At the r²SCAN+rVV10 level, a 2D sheet of AtNTh (space group P4/nmm) (number of layers: 1) shows an average electron effective mass of 0.55 m₀.

According to rev-vdW-DF2, a 2D sheet of Cl4NaOTa (space group C2/m) (2-layer slab) (remark: doubtful: the cells may differ in a second way, such as a distortion that only some of them made, so their differences needn't come from the stated change) has an average electron effective mass of 1.04 m₀.

According to r²SCAN+D3(BJ), ScSbS3 (space group P21/m) has an average electron effective mass of 0.73 m₀.

At the HSE06 level, CsBiSSe (space group R3m) shows an average electron effective mass of 0.22 m₀.

At the PBEsol level, Cd4Hg2MgTe8Zn (space group P1) shows an average electron effective mass of 0.04 m₀.

At the r2SCAN level, Al4Cu4S4SeTe3 (space group P1) shows an average electron effective mass of 0.22 m₀.

At the HSE06 level, GeO3Sn (space group P2_1/c) shows an average electron effective mass of 0.57 m₀.

According to mBJ, the cesium magnesium zinc arsenide CsMgZn3As3 (space group Pmm2) has an average electron effective mass of 0.27 m₀.

At the HSE06 level, As2Ga2In3Sb3 (space group I-4m2) (remark: doubtful: the gap is so narrow that the bands may be inverted) shows an average electron effective mass of 0.02 m₀.

According to HSEsol, the Sr-Ca-Sn compound SrCaSn (space group F-43m) has an average electron effective mass of 0.43 m₀.

At the r²SCAN+D3(BJ)-ATM level, a sheet of InGa5Se5S (space group Cm) (2 layers) shows an average electron effective mass of 0.17 m₀.

At the vdW-DF-C09 level, Cd3Ge4N8Zn (space group P1) shows an average electron effective mass of 0.14 m₀.